Computed values

Cu2AuTaTe4 [P-42m]; DD-r2SCANH with spin-orbit coupling; calculated band gap 1.41 eV
CuGa(CN)4 [P-43m]; r2SCAN+D4; net magnetization 0.00 μ_B/atom
Pt7VO16 [C2/m], gap: HSE06, wavelength: 365, period: 100, width: 30, height: 150; r2SCAN+U with the gap of HSE06, with independent particles; thin-film refractive index (n) at λ = 365 nm 2.84; k_film(365 nm) 1.03
KFePtO4 [Pnma]; r2SCAN+U (remark: without scattering by spins); lattice thermal conductivity along the a axis at 300 K from the Boltzmann transport equation with r2SCAN+U 1.03 W/mK; lattice thermal conductivity along the b axis at 300 K (BTE, r2SCAN+U) 19.92 W/mK; lattice thermal conductivity along the c axis at 300 K (BTE, r2SCAN+U) 4.49 W/mK; lattice thermal conductivity along the most conductive direction at 300 K (BTE, r2SCAN+U) 19.92 W/mK; orientation-averaged κph at 300 K with all elements monoisotopic (Boltzmann transport, r2SCAN with a Hubbard U correction) 8.58 W/mK